| Compound | Symmetry | Functional | Result |
|---|---|---|---|
| Y5HfZn6 | Immm | r²SCAN | magnetic moment at the Hf site 0.11 μB |
| Sr2ScRh4Sb3 | P-4m2 | r²SCAN | scandium 3d occupation number per atom 1.8; DOS-weighted average of E − E_F over occupied Sc 3d states -2.29 eV; rhodium 4d occupation number per atom 8.6; DOS-weighted average of E − E_F over occupied Rh 4d states -2.52 eV; antimony 5s occupation number per atom 1.6; DOS-weighted average of E − E_F over occupied Sb 5s states -10.21 eV |
| VFe3Ni12 | P4/mmm | r²SCAN | atomic volume 10.9 A^3/atom |
| La4CoNi | P21/m | r²SCAN | shortest Co–Ni distance 2.51 angstrom; shortest La–Co distance 2.55 angstrom; shortest La–Ni distance 2.60 angstrom |
| Ba2InGaS5 | Cmc21 | r2SCAN+rVV10 | stiffness matrix element C11 93.6 GPa; stiffness matrix element C12 39.7 GPa; stiffness matrix element C13 28.6 GPa; stiffness matrix element C22 55.0 GPa; stiffness matrix element C23 45.0 GPa; stiffness matrix element C33 63.7 GPa |
| Ta2VO6 | P-31m | r2SCAN+U shifted to the HSE06 gap | ordinary refractive index at 589 nm 2.50; refractive index for 589 nm light polarised parallel to the c-axis 2.31 |
| Sr2SnAsP | P21/m | r2SCAN+rVV10 | electric field gradient V_zz at P 6.97 ×10²¹ V/m²; P quadrupolar asymmetry parameter η_Q 0.17 |
| Pd21Sn2P6 | Fm-3m | r²SCAN | density of states at the Fermi level with spin-orbit coupling 0.21 per eV per atom |
| C2H2K2N8O5 | Pnna | r2SCAN+rVV10 | potassium 3p occupation number per atom 6.0; VBM-referenced center of mass of the occupied K 3p partial DOS -11.82 eV; carbon 2p occupation number per atom 1.9; VBM-referenced center of mass of the occupied C 2p partial DOS -7.01 eV; oxygen 2p occupation number per atom 4.6; VBM-referenced center of mass of the occupied O 2p partial DOS -3.69 eV |
| V2Ni3Pt4 | C2/m | r²SCAN | shear modulus 108 GPa; Young modulus 284 GPa; Poisson's ratio (μ) 0.32; theoretical density 14.9 g/cc; bulk modulus 258 GPa; Ranganathan–Ostoja-Starzewski anisotropy index 0.76 |
| TiRh8Sn2 | Immm | r²SCAN | average QTAIM atomic volume of Ti 8.8 Å3; average QTAIM atomic volume of Rh 16.2 Å3; average QTAIM atomic volume of Sn 17.0 Å3 |
| MnScCr2Se6 | R3 | r²SCAN | electric field gradient V_zz at Mn 0.11 ×10²¹ V/m²; Mn quadrupolar asymmetry parameter η_Q 0.00; magnitude of the Mn quadrupole coupling constant 0.905 MHz; max. NQR freq. (Mn) 0.272 MHz; electric field gradient V_zz at Sc 0.07 ×10²¹ V/m²; Sc quadrupolar asymmetry parameter η_Q 0.00 |
| Sr4AlSi3 | Pmm2 | r²SCAN | lightness in the CIE L*a*b* color space 70; colour parameter a* -3; CIELAB b* 1; C* value in CIELAB color space 3 |
| LiCu3MnTe4 | P-43m | r²SCAN | magnitude of the Mn spin magnetic moment with spin-orbit coupling 3.88 μB; total spin magnetic moment with spin-orbit coupling 3.32 μB per formula unit |
| Cs3KCdCl6 | R-3c | r2SCAN+rVV10 | hole effective mass m_h* in the (001) plane 9.8 m0; hole eff. mass (c direction) 13 m0 |
| CaRu2Ga2B | P4/mmm | r²SCAN | resistivity × MFP, worst axis 18.0 ×10⁻¹⁶ Ω m² |
| Sm2Mo3O12 | C2/c | r²SCAN | E(VB) − E(VB−1) 0.00 eV |
| Y2CrPt4Ge3 | P-4m2 | r²SCAN | logarithmic volume derivative of the magnetic moment 0.81; bulk modulus 138 GPa |
| C24H10F10Hg | P-1 | r²SCAN | r2SCAN gap without SOC 3.53 eV |
| Y5Fe2 | C2/c | r²SCAN | yttrium 4d occupation number per atom 2.1; DOS-weighted average of E − E_F over occupied Y 4d states -1.28 eV; iron 3d occupation number per atom 6.8; DOS-weighted average of E − E_F over occupied Fe 3d states -2.13 eV |
| CoNi2AuN | P4/mmm | r²SCAN | logarithmic volume derivative of the magnetic moment 0.71; bulk modulus 213 GPa |
| Al(OH)2At·2H2O | C2/c | r2SCAN + spin-orbit coupling | VB spin splitting 0.00 meV; spin-splitting parameter α of the valence band 0.00 eV Å; spin-orbit-induced spin splitting in the conduction band 0.00 meV; spin-splitting coefficient α_CB 0.00 eV Å |
| PrNi2Ge2 | I4/mmm | r²SCAN | ε_2^inter(3 eV) 9.7; ε_2^inter(5 eV) 11 |
| AgAuSe4 | P2/c | r²SCAN | bulk modulus B_0 37 GPa |